Calculated properties

crystal & case & method & remark & A_iso(¹⁷⁷Hf) [MHz] & axial part (A∥ − A_iso)/2 of the ¹⁷⁷Hf hyperfine tensor [MHz] \\
\hline
ferroelectric orthorhombic hafnia & La–La defect pair (La_Hf–La_Hf), charge -1, spin 1/2, about C1 symmetry, nucleus: Hf with 7 O at 2.10 to 2.15 Å, 2.13 Å from the atom with the most spin & PBEsol on HSE06 geometries & this charge is never the stable one; the defect's images may have set the spin's place; the electron may be partly the host's own; the isotropic part lacks core polarization & -13.0 & -0.36 \\